Compound & Symmetry & Case & Functional & Principal ¹⁴N hyperfine value (smallest in size) [MHz] & Principal ¹⁴N hyperfine value (middle in size) [MHz] & Principal ¹⁴N hyperfine value (largest in size) [MHz] & Core-polarization part of the isotropic ¹⁴N hyperfine coupling [MHz] \\
\hline
wurtzite AlN & P63mc & Sc on Al's site next to a vacancy of N, charge +2, spin 1/2, about Cs symmetry, nucleus: N with 4 Al at 1.84 to 1.93 Å, 3.55 Å from the atom with the most spin, mean of 2 alike & HSE06 & 4.31 & 4.33 & 7.58 & -0.89 \\